amorphous InGaZnO<sub>4</sub> with a low mass density of 4.75 g cm⁻³, O atom (bonded to 2 In and 1 Ga; 3.04 Å from the defect) at an O vacancy (charge 0; the missing O was bonded to 1 In, 1 Ga and 1 Zn; nearest metals Ga at 1.5 Å, In at 1.9 Å, Zn at 2.2 Å, Ga at 3.3 Å and Ga at 3.4 Å) / HSE06 on r2SCAN geometries (remark: such values missed their lab check; a learned potential made the glass) / C_Q(¹⁷O): 5.98 MHz